Simulation summary

Li2Ba2Pb7(P4O13)2(P2O7)2 (No. 2)
functional: r2SCAN shifted to the HSE06 gap+SOC
refractive index at 589 nm (at 42° from c): 1.82
refractive index at 589 nm (at 43° from b): 1.83
refractive index at 589 nm (at 47° from a): 1.84

BCl3 (No. 176)
functional: r2SCAN+rVV10 shifted to the HSE06 gap
refractive index at 589 nm (across c): 1.75
refractive index at 589 nm (along c): 1.55

BeSnF4 (No. 11)
functional: r2SCAN+rVV10 shifted to the HSE06 gap
refractive index at 589 nm (at 28° from c): 1.62
refractive index at 589 nm (along b): 1.66
refractive index at 589 nm (at 32° from a): 1.67

Ba2CuZnO4 (P4/mmm)
functional: r2SCAN shifted to the HSE06 gap
refractive index at 589 nm (across c): 2.58
refractive index at 589 nm (along c): 2.10

C26H30N4S4 (No. 2)
functional: r2SCAN+rVV10 shifted to the HSE06 gap
refractive index at 589 nm (at 65° from a): 1.61
refractive index at 589 nm (at 30° from b): 2.13
refractive index at 589 nm (at 19° from c): 2.57

C8H24F6N2Tc (R-3)
functional: r2SCAN+rVV10 shifted to the HSE06 gap
refractive index at 589 nm (across c): 1.51
refractive index at 589 nm (along c): 1.52

CeSe4Br6 (No. 2)
functional: r2SCAN+rVV10 shifted to the HSE06 gap
refractive index at 589 nm (at 52° from b): 2.14
refractive index at 589 nm (at 45° from c): 3.28
refractive index at 589 nm (at 39° from b): 3.16

Tl2ReOCl5 (No. 107)
functional: r2SCAN+rVV10 shifted to the HSE06 gap
refractive index at 589 nm (across c): 2.12
refractive index at 589 nm (along c): 2.21